DFT results

anatase TiO2 was studied in GW (G0W0 from PBE), where its calculated band-gap energy equals 3.61 eV. As measured, it has a band gap of 3.2 eV (anatase, bulk value).

Within DFT-PBE, VSnSe4 [P-3m1] is found to have a total magnetic moment per atom of 0.19 μB/atom.

CdFeOS [No. 160] was studied in DFT-PBEsol, where its D(E) averaged from about 0.2 eV below to about 0.2 eV above E_F equals 0.703 states/eV per atom, its average band velocity magnitude at E_F equals 1.890 10⁵ m/s, its electron spin polarization in an energy window around E_F equals -54.14 % and its largest local magnetic moment (spin contribution) equals 3.261 μB.

Within PET-MAD-S 1.6 (machine-learned potential), Zr5Al2C3 [No. 166] (+0.8% (11-20) biaxial strain) is found to have a ΔE vs. the undeformed cell of 1.877 meV/atom and an average of the two in-plane principal stresses (tension taken as positive) of 2.267 GPa.

ordered CoGe0.5Si0.5 [No. 4] was studied in PBE+rVV10L (remark: doubtful: it includes the strain energy of another functional's geometry), where its heat of formation equals -0.42 eV per atom.

Within r²SCAN+rVV10, B1 GeC is found to have a heat of formation of 1.22 eV per atom.

Within DFT-PBE, Sr2N [No. 166] is found to have a volume of 30.0 A^3/atom.

NaInO2 [No. 166] (ε_[11-20] = -1%, uniaxial) was studied in DFT-PBEsol, where its conduction-band effective mass equals 0.27 m_e.

Within PBEsol+D3(BJ), CdHgSeTe [Pmm2] (remark: doubtful: it includes the strain energy of another functional's geometry) is found to have a total-energy difference E − E_I-4m2 of -6.38 meV/atom.

Within PBE0@PBE, SrAl2ZrO6 [No. 121] (under 2.5 GPa pressure) is found to have a calculated smallest direct gap of 5.435 eV.

ordered CdSe0.5Te0.5 [No. 156] was studied in PBE+D3 (remark: without LO-TO splitting), where its top zone-centre optical mode equals 176 cm⁻¹.

ordered Sc0.8Al0.2N [No. 139] (under 2.5 GPa pressure) was studied in DFT-PBE, where its volume change equals -1.205 %.

Within DFT-PBEsol, ordered Nb0.75Ta0.25O2 [No. 21] is found to have a volume of 11.7 A^3/atom.

Ga2Al2AsSb3 [P-4m2] was studied in DFT-PBEsol, where its conduction-band effective mass equals 0.15 m_e.

Within DFT-PBE, Co3NiSi8 [No. 221] (-4.5% (110) biaxial strain, out-of-plane dimension fixed) is found to have a ΔE vs. the undeformed cell of 75.59 meV/atom and an average of the two in-plane principal stresses (tension taken as positive) of -23.37 GPa.

Within DFT-PBE, LaMnFeIr2As12 [No. 2] is found to have a heat of formation of -0.48 eV per atom.